| crystal | space group | system | theory | remark | result |
|---|---|---|---|---|---|
| β-Si3N4(0001) with 6.0 NH2 and 6.0 NH per nm² | - | etch step (*N)2SiF2 + Cl2(g) → (*N)SiClF2 + *NCl (Cl2 breaking the Si-N back bond; once the site has reacted with 1 HF; the site also has a dative bond to *NH2), 1.50 nm² cell | RPBE//r²SCAN+rVV10 | r2SCAN+rVV10 missed its lab check on barriers; a higher saddle may lie on the way; a lower path may exist | reaction barrier with respect to the adsorbed reactant 1.89 eV; energy of the TS referenced to the separated reactants 1.96 eV |
| reaction Ni(CH2CHCH2)2* → Ni(CH2CHCH2)* + CH2CHCH2* on Ni-terminated δ-Ni2Si(100) (axes b < a < c) precovered with 4.8 I per nm² | - | supercell area of 1.05 nm² | harmonic transition-state theory on r²SCAN+rVV10//rev-vdW-DF2 | the same calculation in rev-vdW-DF2 missed its lab check on clean surfaces' barriers; the layer rearranges into a higher form than its reference, and a lower one may exist; may be too fast, as any rise to the separated fragments isn't counted | decadic logarithm of the reactive sticking coefficient at 300 °C in the absence of blocking by the layer 0.0 |
| adsorbate-free Rh (111) facet | - | I atom (bonded to 3 Rh of the surface) of reacted TiI4 (split into I3Ti (on Rh) and I (on Rh)), areal coverage of 1.01 per square nanometer | PBEsol ΔSCF on r²SCAN+rVV10 geometries | not checked against measurements; other products may be lower | core-level I 3d5/2 binding-energy shift (relative to I bonded to Ti in gaseous titanium tetraiodide, after adding the adsorbate-free surface's work function) -1.11 eV |
| SiN:H (Si-rich, amorphous, H content 13 at.%, model Si52N56H16) | - | reaction Si-H + HCl → Si-Cl + H2 of one molecule with one Si-H bond, at one 1.48 Å Si–H bond selected for a low transition-state energy, attacked Si coordinated by 1 H and 3 N, leaving H by 1 Si | transition-state theory on r²SCAN+rVV10 | not checked against measurements; the glass is a bond-switching model; no tunnelling or back reaction | log10(A/s⁻¹) at 25 °C (ZPE term included in A) 13.0; base-10 logarithm of the unimolecular rate constant in s⁻¹ for reaction of the pre-reactive complex at 400 °C 4.5; log10 per-bond rate (s⁻¹, equilibrated with 1 bar of gas, 400 °C) -0.1; log10(A/s⁻¹) at 400 °C (ZPE term included in A) 12.9; base-10 logarithm of the unimolecular rate constant in s⁻¹ for reaction of the pre-reactive complex at 900 °C 8.1; log10 per-bond rate (s⁻¹, equilibrated with 1 bar of gas, 900 °C) 2.6 |
| monoclinic-phase HfO2(-111) without adsorbates | - | one impact of a neutral 25 eV Ar atom, 75° from the surface normal, b = 1.67 Å from Hf (0.9 Å below top) and b = 1.94 Å from O (0.4 Å below top), T_slab = 0 K, depth below the uppermost host atom, negative above | r²SCAN molecular dynamics | one trajectory, not a mean | distance between the projectile and the closest atom at time 170.4 fs 4.04 angstrom |
| amorphous In-Ga-Zn-O (In:Ga:Zn = 3:1:1) | - | O atom (bonded to 2 In and 1 Ga; 2.01 Å from the defect) at interstitial H (charge -1; as a hydroxyl; nearest metals Ga at 2.5 Å, In at 2.6 Å, In at 2.7 Å, Zn at 2.8 Å and In at 2.8 Å) | HSE06 on r²SCAN geometries | such values missed their lab check; a learned potential made the glass; it may ionize in a larger cell; metals trap two of the electrons, and in HSE06 such forms are almost never as stable as charge +1 | C_Q(¹⁷O) 4.49 MHz |
| TiSi2 | Fddd | randomly placed Zr atoms on Ti sites, 24.8 per 100 lattice sites, or 74% of the Ti sites | LDA on PBEsol geometries | - | N(E_F) 0.36 states/(eV atom) |
| Si3N4/Al0.25Ga0.75N (polar faces) | - | N atom (bonded to 1 H at 1.01 Å, 1 Al at 1.91 Å and 2 Ga at 1.96 to 1.97 Å; bonded to the added H; 6.1 Å into the Al0.25Ga0.75N from the interface at the N face (000-1) of Al0.25Ga0.75N) at interstitial H (charge +1; 5.1 Å into the Al0.25Ga0.75N from the interface at the N face (000-1) of Al0.25Ga0.75N) in a stack | PBEsol ΔSCF on HSE06 geometries | atoms' shifts narrowly missed their lab check; one small model of the interface | E_B(N 1s) − ⟨E_B⟩(N 1s inside defect-free Al0.25Ga0.75N) 1.10 eV; N 1s initial-state shift with respect to the average binding energy in the interior of the Al0.25Ga0.75N without the defect 0.71 eV; core-hole screening term in the nitrogen 1s photoemission shift from the mean line inside the Al0.25Ga0.75N before the defect is introduced 0.39 eV |
| AlN(10-10) slab with a single H adsorbed on every top-layer N and a single NH2 on every top-layer Al | - | band of the rock of CH3 bonded to N (mixed with the rock of CH3 bonded to C; the lower in wavenumber of 2 such; 4 modes per cell) at the reacting site after the step N-H* + Hf(NEtMe)4 → N-Hf(NEtMe)3* + HNEtMe, 0.9 nm² surface cell | r²SCAN+rVV10 | noisy force constants; the product may have lower forms | lower end of the band's harmonic frequency range 1097 cm^-1; highest harmonic normal-mode frequency within the band 1131 cm^-1 |
| a bilayer of SnSSe (Se-Sn-S from the bottom) on SnS2 with its upper layer shifted 5/12 of the cell's long diagonal from AbC CbA stacking | - | sites lettered from the bottom, anions in capitals, strained to a common lattice, AbC AcB is at 1/3 | r²SCAN+rVV10 | not checked against measurements | relative energy ΔE (reference: AbC AcB stacking) 9.63 meV per unit cell; interlayer gap Δz between the interfacial atomic planes 3.197 angstrom; ΔV (top vacuum − bottom vacuum) -256.3 mV |
| initially bare amorphous InGaZnO4, then modified (O replaced by 2 Cl: 0.9 per nm²) | - | recoil ejection of ZnCl from the surface, kick along the outward normal to the group ZnCl as a whole with ligands that it shared with its neighbours, which has 2 Zn-O, 1 Zn-Cl and 1 Cl-Zn bonds to the surface and whose Zn lies 1.37 Å below the highest atom, 1.16 nm² cell at 0 K, one trajectory after a recoil of 12.04 eV | r²SCAN molecular dynamics | a learned potential made the glass | restoring force on the ZnCl group at t = 10.55 fs 1.90 eV/Å; restoring force on the ZnCl group at t = 22.09 fs 2.37 eV/Å; restoring force on the ZnCl group at t = 34.09 fs 2.70 eV/Å; restoring force on the ZnCl group at t = 47.01 fs 2.73 eV/Å; restoring force on the ZnCl group at t = 61.13 fs 2.86 eV/Å; restoring force on the ZnCl group at t = 75.32 fs 2.68 eV/Å |
| Ag(111) (clean surface) | - | ordered monolayer of the carboxylic acid C12H24O3 (R-COOH → RCOO* + ½ H2, R = 11-hydroxyundecyl), 4.63 × 10¹⁴ molecules/cm², 1 per cell | BEEF-vdW on rev-vdW-DF2 geometries | this kind of calculation missed its lab check; such changes were mostly too negative | ΔWF upon coating 0.29 eV |
| interphase-boundary diffusion of Pt along coincidence-matched Rh(111)/Al-terminated α-Al2O3(0001) | - | 3:1 supercell match, relative rotation 30°, with the strain (-2.2% and -2.2%) applied to Al2O3 | GGA-PBEsol | the same calculation in r2SCAN missed its lab check; an idealized interface; the cell's two interfaces act on each other across the thin layer | Arrhenius activation energy for diffusion along [-101], including any point-defect formation term 2.75 eV; Arrhenius activation energy for diffusion along [1-21], including any point-defect formation term 2.75 eV; minimum activation energy over directions, referenced to bulk diffusion -1.23 eV; activation energy of the triple product sδD_gb minus that of bulk diffusion (easiest direction) -1.21 eV |
| gallium arsenide GaAs | - | Bi_Ga, spin magnetic moments of 1 and 0 μB in charge states +1 and 0, respectively | DD-r²SCAN | such values missed their lab check | emission FWHM at 0 K for electron capture in charge state +1 0.11 eV; PL band width W(0 K) for hole capture by the 0 state 0.11 eV |
| vitreous Si2N2O | - | reaction Si-O + CH3OH → Si-OCH3 + H-O of one molecule with one Si-O bond, attack at Si bearing 3 O and 1 N, leaving O 2-fold coordinated by Si with a 120° bond angle, one 1.63 Å bond chosen for low TS and product energies | PBE0-D3(BJ) on r²SCAN+rVV10 geometries | the same calculation in r2SCAN+rVV10 missed its lab check on reaction energies; a learned potential made the glass; the attacked bond doesn't fully break | reaction energy ΔE referenced to the isolated molecule and the bare glass, negative if favorable -0.67 eV |
| amorphous In-Zn oxide (In:Zn = 2:1) | - | In atom (bonded to 5 O at 2.02 to 2.30 Å), defect-free, quenched sample 7 | r²SCAN with semicore states | such values missed their lab check, which had only other elements; a learned potential made the glass | C_Q(¹¹⁵In) -229 MHz |
| oxygen-vacancy–fluorine complex near the interface of an amorphous HfO2 film on amorphous Al2O3 | - | 0.1 Å from interface 1 on the amorphous Al2O3 side | HSE | one site in one model; the defect moves or rebonds away from this site; a lower structure may be missing; includes a wider rearrangement of the stack; not checked against measurements | passivation reaction energy referenced to F2 molecules, with the Fermi level at mid-gap of amorphous HfO2 (negative = exothermic) -3.24 eV; passivation energy relative to HF less 1/2 H2, E_F at midgap of amorphous HfO2 (negative if exothermic) -0.34 eV |
| amorphous In-Ga-Zn-O (In:Ga:Zn = 2:1:2) | - | O atom (bonded to 2 In and 2 Ga at 1.98 to 2.33 Å), non-defective cell, melt-quench realization 6 | LAK on r²SCAN geometries | such values missed their lab check; a learned potential made the glass | C_Q(¹⁷O) 1.76 MHz |
| hexagonal La2O3 | P-3m1 | H_i-Zr_La complex, charge -2, atom: Zr with 5 O at 2.06 to 2.22 Å, part of the defect | r²SCAN | - | ground-state q_Bader(Zr) 1.99 e |
| bare α-Al2O3(0001) | - | C atom (bonded to H and C, and to O of the surface) of intact adsorbed C2H2, coverage 0.73 per nm² | HSE06 ΔSCF on r²SCAN+rVV10 geometries | - | C 1s core ionization energy (relative to the vacuum level of the surface with no adsorbate, calibrated using one experimental peak) 290.65 eV |
| niobium nitride Nb4N3 | I4/mmm | migration of the Cl interstitial, chlorine substitutes for and ejects a lattice nitrogen atom during migration, along [001], where diffusion is fastest | r²SCAN + harmonic transition-state theory | not checked against measurements; the small cell strains the saddle, raising its energy; a lower path may have been missed; most of the impurity would be trapped at vacancies, so a measured diffusivity would be lower | log10 of the diffusion coefficient in m²/s at 100 °C -61.2; log10 of the diffusion coefficient in m²/s at 400 °C -36.4; log10 of the diffusion coefficient in m²/s at 800 °C -24.9; effective activation energy of diffusivity, −k_B d(ln D)/d(1/T), at 400 °C 4.12 eV; log10 D_0 (D_0 in m²/s, T = 400 °C) -5.5 |
| H3O⁺-assisted hydrolysis of In(OH)2(H2O)–PH2 (a cluster mimicking InP) at the In–P bond in water | - | hydrolysis reaction, 6 additional explicit waters, etchant concentration 1 mol/L | ωB97M-V/SMD//B3LYP-D4 | this method missed its lab check; no saddle was found, so a constrained structure stands in for it; includes the metal's uptake of water; the metal may hold too few waters | electronic energy change from the isolated reactants to transition state 2 (In-P bond dissociation) -77.0 kJ/mol |
| 4H-SiC | P63mc | Si on C's site next to Ti on Si's site, 4H polytype, charge -1, spin 1/2, on the quasi-cubic site of C and the quasi-cubic site of Si, about Cs symmetry, nucleus: Ti with 4 C at 1.98 to 2.36 Å and 3 Si at 2.35 to 2.64 Å, part of the defect and with the most spin | HSE | transition-metal guests' couplings missed their lab check; much of the isotropic part may be the PAW potential's error; the orbital term is left out, and may be large | A_iso(⁴⁷Ti) 22.1 MHz |
| aq. reaction forming HfF3(OH) plus Hf(OH)4 from HF plus Hf(OH)3(OHfF2(OH)) | - | 1 M undissociated species in pure water, implicit solvent only | LC-ωPBE-D3(BJ)/SMD//B3LYP-D4 | checked against only a few measurements; the continuum hydrates HF too weakly | Δ_rG(25 °C) -45.9 kJ/mol |
| hafnon (HfSiO4) | - | H_i-Y_Hf complex, ground-state configuration in each charge state | HSE | the pair may not be bound; not checked against measurements | ΔE^f (q = -2, E_F = E_v, hydrostatic, ΔV/V_0 = -1.5%) 262 meV; ΔE^f (q = -2, E_F = E_v, hydrostatic, ΔV/V_0 = +1.5%) -266 meV; formation energy at -2% (001) biaxial strain relative to the unstrained crystal, charge state -2, Fermi level at the valence band maximum 335 meV; formation energy at +2% (001) biaxial strain relative to the unstrained crystal, charge state -2, Fermi level at the valence band maximum -337 meV; E_form(ε = -1%) − E_form(ε = 0), uniaxial σ ∥ [100], q = -2, E_F = E_V, lowest-energy orientation 48 meV; E_form(ε = +1%) − E_form(ε = 0), uniaxial σ ∥ [100], q = -2, E_F = E_V, lowest-energy orientation -108 meV |
| SrF2(111) facet | - | reaction Sr* + 2 F* + 2 C2H6(g) → Sr vacancy + Sr(C2H5)2(g) + 2 HF(g) at a top Sr atom (originally bonded to 7 F), 1.29 nm² supercell | ωB97M-V//r²SCAN+rVV10 | r2SCAN+rVV10 missed its lab check on which materials etch | overall energy of reaction per atom etched 12.64 eV |
| zinc-blende Si0.5Ge0.5 | F-43m | Au_Si, ordered compound, not a random alloy, M_tot(q = +1) = 2 μB, M_tot(q = 0) = 1 μB | HSE | the spin is unsure; a lower electronic state was found; such energies were too low in their lab check | vertical emission energy for radiative electron capture at charge state +1 0.80 eV; vertical optical ionization energy, electron to the conduction band, initial charge state 0 1.03 eV; vertical emission energy for radiative hole capture at charge state 0 0.06 eV; optical ionization energy (vertical) for hole detrapping from charge +1 0.29 eV |
| amorphous In-Ga-Zn-O (In:Ga:Zn = 5:1:3) | - | In atom (bonded to 5 O; 3.77 Å from the defect) at an O vacancy holding one H (charge -1; as H on metal; the missing O was bonded to 1 In, 1 Ga and 1 Zn; nearest metals Zn at 1.5 Å, In at 2.1 Å, Ga at 2.5 Å, Zn at 3.3 Å and Zn at 3.4 Å) | HSE06 on r²SCAN geometries | such values missed their lab check, which had only other elements; a learned potential made the glass; it may ionize in a larger cell; metals trap two of the electrons, and in HSE06 such forms are almost never as stable as charge +1; the sign means little, as η is near 1 | C_Q(¹¹⁵In) 353 MHz |
| Ga(iPr-guan)3 in the solid state | - | molecular solid, P-1, 2 f.u. per primitive cell, assumed isostructural with the indium analogue | r²SCAN+rVV10//rev-vdW-DF2 | the same calculation in rev-vdW-DF2 missed its lab check on differences between like compounds | ΔH_sub(298 K) 154.4 kJ/mol |
| uncovered Ru(10-10) substrate | - | recoil ejection of Ru from the surface, momentum imparted at polar angle 25° from the outward normal, azimuth random among open directions, to the outermost Ru (8 Ru–Ru bonds to the surface), cell area 0.92 nm², T = 0 K | r²SCAN | this method missed its lab check on differences between elements' cohesive energies; r2SCAN probably overstates the slab's magnetism | energy cost of removing a neutral ruthenium atom with all atomic positions fixed 7.68 eV |
| interstitial F at the metastable form of the coincidence interface of C54 TiSi2(001) with N-terminated TiN(111) | - | energetically most stable site, solute density 1 per 1.38 nm², commensurate at 7:19 surface cells, rotated through 4.2°, TiN lattice strained by -3.1% and -3.6%, axes labelled so a < b < c | r²SCAN | an idealized interface, with no sites tried inside the TiN; the clean interface may be only metastable | minimum F-Si distance from the solute 1.70 angstrom; minimum F-Ti distance from the solute 2.22 angstrom; Bader charge of solute F -0.92 e; atomic volume of the F solute (Voronoi) 13.2 Å³ |
| alpha-quartz GeO2 | P3121 | F_O-F_O complex, ground-state configuration in each charge state | DD-r²SCAN | not checked against measurements | relaxation volume in charge state 0 6.6 Å³; biaxial strain coefficient of the formation energy, (001) plane, tensile strain positive, charge state q = 0 -48 meV/%; minimum ∂E_form/∂ε over orientations, uniaxial tension along [100] with lateral relaxation, charge state 0 -29 meV/%; highest slope of formation energy vs. tensile strain among defect orientations, uniaxial stress along [100], charge 0 -1 meV/% |